* CuAl (space group C2/m), F–vacancy defect pair (F_i–V_Cu), vacant Cu 4i site, closest neighbor Al (2.49 Å), cell angle β = 125°: DFT (r2SCAN) (remark: not checked against measurements; a lower pair with a displaced host atom isn't counted) relative formation energy of F (most stable site = 0) under extreme Cu-rich conditions, at which a native defect forms at no energy cost 0.14 eV, relative formation energy of F (most stable site = 0) under extreme Al-rich conditions, at which a native defect forms at no energy cost 0.14 eV, ΔE_f relative to the most stable F site (midpoint chemical potentials) 0.14 eV